Calculated properties

With r²SCAN+rVV10, we obtain for amorphous Si46C30H24 at 1.806 g/cm³ (remark: a learned potential made the glass) an elastic modulus of 79.800 GPa, an average nearest-neighbor bond length of 1.973 angstrom, a formation energy per atom (E_form) of 0.164 eV atom⁻¹ and a scalar pressure of -2.574 GPa. Calculations on amorphous C:H (95 at.% C and 5 at.% H, 2.440 g/cm3) with r²SCAN+rVV10 (remark: a learned potential made the glass) yield an elastic modulus of 322.052 GPa, a CN_avg of 3.161, an average nearest-neighbor bond length of 1.439 angstrom, a formation energy per atom (E_form) of 0.560 eV atom⁻¹ and a scalar pressure of 5.314 GPa. Calculations on amorphous SiC:H (41 at.% Si, 27 at.% C and 32 at.% H, 2.045 g/cm3) with r²SCAN+rVV10 (remark: a learned potential made the glass) yield an elastic modulus of 100.172 GPa, an average nearest-neighbor bond length of 1.967 angstrom, a formation energy per atom (E_form) of 0.081 eV atom⁻¹ and a scalar pressure of -1.843 GPa. With r²SCAN+rVV10, we obtain for amorphous boron-carbon (29 at.% B and 71 at.% C, 2.765 g/cm3) (remark: a learned potential made the glass) an elastic modulus of 457.274 GPa, a CN_avg of 3.823, an average nearest-neighbor bond length of 1.570 angstrom, a formation energy per atom (E_form) of 0.497 eV atom⁻¹ and a scalar pressure of 8.630 GPa. Calculations on amorphous SiB1.381 (2.351 g/cm3) with r²SCAN+rVV10 (remark: a learned potential made the glass) yield an elastic modulus of 179.838 GPa, a CN_avg of 5.047, an average nearest-neighbor bond length of 2.003 angstrom, a formation energy per atom (E_form) of 0.277 eV atom⁻¹ and a scalar pressure of -3.547 GPa. With r²SCAN+rVV10, we obtain for amorphous SiC0.111 (2.202 g/cm3) (remark: a learned potential made the glass) an elastic modulus of 115.505 GPa, an average nearest-neighbor bond length of 2.303 angstrom, a formation energy per atom (E_form) of 0.306 eV atom⁻¹ and a scalar pressure of -3.965 GPa. With r²SCAN+rVV10, we obtain for amorphous SiB:H (38 at.% Si, 37 at.% B and 25 at.% H, 2.259 g/cm3) (remark: a learned potential made the glass) an elastic modulus of 121.996 GPa, a CN_avg of 5.019, an average nearest-neighbor bond length of 2.008 angstrom, a formation energy per atom (E_form) of 0.164 eV atom⁻¹ and a scalar pressure of 6.102 GPa. Calculations on amorphous SiN:H (60 at.% Si, 19 at.% N and 21 at.% H, 2.312 g/cm3) with r²SCAN+rVV10 (remark: a learned potential made the glass) yield an elastic modulus of 109.597 GPa, a CN_avg of 3.743, an average nearest-neighbor bond length of 2.101 angstrom, a formation energy per atom (E_form) of -0.188 eV atom⁻¹ and a scalar pressure of 1.602 GPa. Calculations on amorphous SiC (2.617 g/cm3) with r²SCAN+rVV10 (remark: a learned potential made the glass) yield an elastic modulus of 248.842 GPa, an average nearest-neighbor bond length of 1.946 angstrom, a formation energy per atom (E_form) of 0.203 eV atom⁻¹ and a scalar pressure of -14.592 GPa. Calculations on amorphous B:H (20 at.% H, 2.102 g/cm3) with r²SCAN+rVV10 (remark: a learned potential made the glass) yield an elastic modulus of 266.448 GPa, a CN_avg of 6.076, an average nearest-neighbor bond length of 1.772 angstrom, a formation energy per atom (E_form) of 0.110 eV atom⁻¹ and a scalar pressure of 5.497 GPa. Calculations on amorphous SiC:H (8 at.% Si, 78 at.% C and 14 at.% H, 2.128 g/cm3) with r²SCAN+rVV10 (remark: a learned potential made the glass) yield an elastic modulus of 191.240 GPa, a CN_avg of 3.213, an average nearest-neighbor bond length of 1.541 angstrom, a formation energy per atom (E_form) of 0.408 eV atom⁻¹ and a scalar pressure of 0.848 GPa. Calculations on amorphous boron-carbon (41 at.% B and 59 at.% C, 2.167 g/cm3) with r²SCAN+rVV10 (remark: a learned potential made the glass) yield an elastic modulus of 240.139 GPa, a CN_avg of 3.510, an average nearest-neighbor bond length of 1.578 angstrom, a formation energy per atom (E_form) of 0.431 eV atom⁻¹ and a scalar pressure of -3.810 GPa.